Computed values

We ran r2SCAN on Tc on Hf's site in monoclinic HfO2 (P21/c) (in its lowest form at each charge) (remark: not checked against measurements) and found that its relaxation volume at charge +1, Fermi level at the top of the valence band is -5.9 Å^3 and its relaxation volume for q = +1, EF at the CBM is -5.0 Å^3.